Computed values

Formula & Symmetry & System & experiment & Theory & Remark & Result \\
\hline
Sc4GeTe4 & P41 & temperature: 300 & - & Boltzmann equation in r²SCAN+rVV10 & without scattering by electrons; metallic, and in good metals electrons carry most of the heat; the lattice part leaves out scattering by electrons, so may be too high & average lattice thermal conductivity at 300 K (r2SCAN+rVV10) 4.18 W/(m K); κ_lat along the lowest-conductivity axis (T = 300 K, BTE, r²SCAN) 4.05 W/(m K); highest-to-lowest directional ratio of lattice thermal conductivity κl at 300 K obtained by solving the BTE with r2SCAN force constants 1.10 \\
ordered Hg0.5Cd0.5Te0.5Se0.5 & I212121 & temperature: 300 & - & Boltzmann equation in r²SCAN+rVV10 & - & average lattice thermal conductivity at 300 K (r2SCAN+rVV10) 0.572 W/(m K); κ_lat along the lowest-conductivity axis (T = 300 K, BTE, r²SCAN) 0.44 W/(m K); highest-to-lowest directional ratio of lattice thermal conductivity κl at 300 K obtained by solving the BTE with r2SCAN force constants 1.48; average frequency-normalised phonon linewidth at 300 K (Boltzmann transport, r2SCAN) 7.19 %; fraction of the phonon thermal conductivity carried by interband tunneling at 300 K (r2SCAN BTE) 17.66 % \\
chalcopyrite GaAgS2 & - & temperature: 300 & thermal conductivity = 1.4 W/(m K) (chalcopyrite) & Boltzmann equation in r²SCAN+rVV10 & - & average lattice thermal conductivity at 300 K (r2SCAN+rVV10) 0.97 W/(m K); κ_lat along the lowest-conductivity axis (T = 300 K, BTE, r²SCAN) 0.86 W/(m K); highest-to-lowest directional ratio of lattice thermal conductivity κl at 300 K obtained by solving the BTE with r2SCAN force constants 1.18; average frequency-normalised phonon linewidth at 300 K (Boltzmann transport, r2SCAN) 3.50 %; fraction of the phonon thermal conductivity carried by interband tunneling at 300 K (r2SCAN BTE) 13.00 % \\
CaGd2Te4 (calcium gadolinium telluride) & C2/m & temperature: 300 & - & Boltzmann equation in r²SCAN+rVV10 & without scattering by spins & average lattice thermal conductivity at 300 K (r2SCAN+rVV10) 2.86 W/(m K); κ_lat along the lowest-conductivity axis (T = 300 K, BTE, r²SCAN) 1.93 W/(m K); highest-to-lowest directional ratio of lattice thermal conductivity κl at 300 K obtained by solving the BTE with r2SCAN force constants 2.08 \\
ordered Mg0.25Zn0.75O & Pmn21 & temperature: 300 & - & Boltzmann equation in r²SCAN+rVV10 & - & average lattice thermal conductivity at 300 K (r2SCAN+rVV10) 26.7 W/(m K); κ_lat along the lowest-conductivity axis (T = 300 K, BTE, r²SCAN) 24.86 W/(m K); highest-to-lowest directional ratio of lattice thermal conductivity κl at 300 K obtained by solving the BTE with r2SCAN force constants 1.22; average frequency-normalised phonon linewidth at 300 K (Boltzmann transport, r2SCAN) 1.00 %; fraction of the phonon thermal conductivity carried by interband tunneling at 300 K (r2SCAN BTE) 1.00 % \\
Bi8Te3 & R-3m & - & - & Boltzmann equation in r²SCAN+rVV10 & without scattering by electrons; metallic, and in good metals electrons carry most of the heat; the lattice part leaves out scattering by electrons, so may be too high & average lattice thermal conductivity at 300 K (r2SCAN+rVV10) 1.6 W/(m K) \\
SnGa4Sb2Te & I-4 & temperature: 300 & - & Boltzmann equation in r²SCAN+rVV10 & - & average lattice thermal conductivity at 300 K (r2SCAN+rVV10) 12.95 W/(m K); κ_lat along the lowest-conductivity axis (T = 300 K, BTE, r²SCAN) 12.50 W/(m K); highest-to-lowest directional ratio of lattice thermal conductivity κl at 300 K obtained by solving the BTE with r2SCAN force constants 1.05; average frequency-normalised phonon linewidth at 300 K (Boltzmann transport, r2SCAN) 0.80 %; fraction of the phonon thermal conductivity carried by interband tunneling at 300 K (r2SCAN BTE) 1.00 % \\
MgZn2As2 (magnesium zinc arsenide) & P-3m1 & temperature: 300 & - & Boltzmann equation in r²SCAN+rVV10 & - & average lattice thermal conductivity at 300 K (r2SCAN+rVV10) 2.83 W/(m K); κ_lat along the lowest-conductivity axis (T = 300 K, BTE, r²SCAN) 2.11 W/(m K); highest-to-lowest directional ratio of lattice thermal conductivity κl at 300 K obtained by solving the BTE with r2SCAN force constants 1.51; average frequency-normalised phonon linewidth at 300 K (Boltzmann transport, r2SCAN) 5.14 %; fraction of the phonon thermal conductivity carried by interband tunneling at 300 K (r2SCAN BTE) 9.94 % \\
CuPS & Pnma & - & - & Boltzmann equation in r²SCAN+rVV10 & without scattering by electrons & average lattice thermal conductivity at 300 K (r2SCAN+rVV10) 11.13 W/(m K) \\
Mg2CdTe3 & Imm2 & temperature: 300 & - & Boltzmann equation in r²SCAN+rVV10 & - & average lattice thermal conductivity at 300 K (r2SCAN+rVV10) 5.39 W/(m K); κ_lat along the lowest-conductivity axis (T = 300 K, BTE, r²SCAN) 4.89 W/(m K); highest-to-lowest directional ratio of lattice thermal conductivity κl at 300 K obtained by solving the BTE with r2SCAN force constants 1.27; average frequency-normalised phonon linewidth at 300 K (Boltzmann transport, r2SCAN) 1.22 %; fraction of the phonon thermal conductivity carried by interband tunneling at 300 K (r2SCAN BTE) 1.02 % \\
ZnSiAsP & Cc & temperature: 300 & - & Boltzmann equation in r²SCAN+rVV10 & - & average lattice thermal conductivity at 300 K (r2SCAN+rVV10) 23.44 W/(m K); κ_lat along the lowest-conductivity axis (T = 300 K, BTE, r²SCAN) 21.93 W/(m K); highest-to-lowest directional ratio of lattice thermal conductivity κl at 300 K obtained by solving the BTE with r2SCAN force constants 1.13; average frequency-normalised phonon linewidth at 300 K (Boltzmann transport, r2SCAN) 0.69 %; fraction of the phonon thermal conductivity carried by interband tunneling at 300 K (r2SCAN BTE) 0.30 % \\
Hf2GaC (hafnium gallium carbide) & P63/mmc & temperature: 300 & - & Boltzmann equation in r²SCAN+rVV10 & without scattering by electrons; metallic, and in good metals electrons carry most of the heat; the lattice part leaves out scattering by electrons, so may be too high & average lattice thermal conductivity at 300 K (r2SCAN+rVV10) 9.01 W/(m K); κ_lat along the lowest-conductivity axis (T = 300 K, BTE, r²SCAN) 6.96 W/(m K); highest-to-lowest directional ratio of lattice thermal conductivity κl at 300 K obtained by solving the BTE with r2SCAN force constants 1.44 \\
CdHg2Te2S & Imm2 & temperature: 300 & - & Boltzmann equation in r²SCAN+rVV10 & without scattering by electrons & average lattice thermal conductivity at 300 K (r2SCAN+rVV10) 0.507 W/(m K); κ_lat along the lowest-conductivity axis (T = 300 K, BTE, r²SCAN) 0.41 W/(m K); highest-to-lowest directional ratio of lattice thermal conductivity κl at 300 K obtained by solving the BTE with r2SCAN force constants 1.55 \\